Computed values

PBEsol ΔSCF on r2SCAN geometries gives a Ta atom (bonded to 1 H at 1.91 Å, 5 N at 2.08 to 2.48 Å and 1 Ta at 2.84 Å; bonded to the added H; in the electrode's outer plane) at interstitial H (1.8 Å into the monoclinic HfO2(001) from the electrode's outer plane) in a stack of monoclinic HfO2(001) between TaN(001) electrodes (remark: atoms' shifts narrowly missed their lab check; one small model of the interface; the stack has a lower, rebuilt form) a Ta 4f chemical shift relative to the same atom in the absence of the defect of -0.05 eV, a Ta 4f core-level shift in the initial-state approximation, with respect to the same atom in the absence of the defect of -0.09 eV and a final-state contribution to the Ta 4f core-level shift relative to the same atom without the defect of 0.04 eV.
PBEsol ΔSCF on r2SCAN geometries predicts that Si_Hf–Ta_Hf in monoclinic hafnia (space group P21/c) (charge -1, atom: Ta with 7 O at 1.98 to 2.25 Å, part of the defect) (remark: such values missed their lab check, which had only other elements; the frozen core may make Ta's shifts 10 to 20% too large; less sure, as charge may have moved towards the hole) has a Ta 4f core-level shift with respect to Ta_Hf in the +1 charge state of -1.44 eV.
r2SCAN ΔSCF gives Ta_W–H_i in tungstenite (tungsten disulphide) (space group P63/mmc) (2H polytype, at the measured lattice, charge 0, atom: Ta with 1 H at 1.91 Å and 6 S at 2.42 to 2.47 Å, part of the defect) (remark: such values missed their lab check, which had only other elements; the frozen core may make Ta's shifts 10 to 20% too large) a Ta 4f core-level shift with respect to Ta_W in the -1 charge state of 0.80 eV, a Ta 4f BE shift due to initial-state effects, relative to the Ta-on-W defect at q = -1 of 0.76 eV and a final-state component of the Ta 4f CLS (vs. Ta_W with q = -1) of 0.04 eV.